When a surface Ni atom (bonded to 4 Si, and to Cl of the adsorbate; 0.2 Å above the adsorbate-free surface's top heavy atom) beside reacted GaCl3 (split into Cl2Ga (on Ni and Si) and Cl (on Si)) on clean NiSi(010) (Pnma setting, b the shortest axis) (adsorption density 0.89 nm⁻²) is calculated with RPBE ΔSCF on r²SCAN+rVV10 geometries (remark: its lab check passed, but had no case like this; the thin slab distorts; the surface is metastable, as it has a lower form; its calibration, in a metal, may not carry over; other products may be lower), the binding energy Eb of the nickel 2p3/2 level with respect to the Fermi energy after calibration to one experimental line is 852.79 eV.